Computed values

Formula  Symmetry  System  Method  Remark  Result
InGaZnO4  P2/m  Ga on Zn's site next to N on O's site, Ga and Zn ordered in rows, charge +1, spin 1/2, on the O site with 2 Ga and 2 Zn at a mean 2.03 Å, about Cs symmetry, nucleus: Zn with 4 O at 1.93 to 2.02 Å, 2.55 Å from the atom with the most spin  r²SCAN on HSE06 geometries  the isotropic part lacks core polarization  isotropic part of the zinc-67 hyperfine coupling -18.8 MHz; axial component (A∥ − A_iso)/2 of the ⁶⁷Zn hyperfine tensor 2.58 MHz
amorphous In-Zn oxide (In:Zn = 1:3)  -  In atom (neighbours O at 2.07, 2.09, 2.16, 2.21 and 2.34 Å; nearest metal Zn at 3.21 Å; 2.28 Å from the defect) at an O vacancy (charge +1; the missing O was bonded to 2 In and 2 Zn; nearest metals In at 1.8 Å, In at 2.3 Å, Zn at 2.5 Å, Zn at 2.9 Å and Zn at 2.9 Å)  LAK on r²SCAN geometries  a learned potential made the glass; it may ionize in a larger cell; this form is never the stable one in HSE06  site-projected s spin magnetisation (PAW sphere) 0.013 electrons; α minus β p-electron population in the atom's PAW sphere 0.005 electrons; d-projected spin population within the atomic PAW sphere 0.003 electrons